When RhPtAgAl [F-43m, #216] (at 5 GPa) is calculated with DFT-LDA, the density of states within about 0.2 eV of the Fermi energy is 0.596 states/eV per atom and the Fermi-surface average of vF is 4.338 10⁵ m/s.